Calculated properties

Ti8Ir3Cu5 [P4mm] (on the lattice of Ti8Co3Cu5) was studied in LDA, where its density of states within about 0.4 eV of the Fermi level equals 0.842 states/eV per atom. Within GGA-PBEsol, SrFeCr2O8 [P-3m1] is found to have a density of states within about 0.4 eV of the Fermi level of 0.257 states/eV per atom, a spin polarisation near the Fermi level of -97.85 %, a shear modulus (Hill average) of 27.91 GPa, a Young's modulus (Hill average) of 74.53 GPa, an elastic constant C11 of 135.3 GPa and an elastic constant C12 of 71.59 GPa. Within GGA-PBEsol, TiCo6Ge6 [P6/mmm, no. 191] (ε_[11-20] = -1%, uniaxial) is found to have a density of states within about 0.4 eV of the Fermi level of 0.791 states/eV per atom, an energy relative to the unstrained cell of 1.172 meV/atom and a uniaxial stress, positive in tension of -2.835 GPa. Within HSE06, MnGa2Al6 [P-62c, no. 190] is found to have a density of states within about 0.4 eV of the Fermi level of 0.143 states/eV per atom.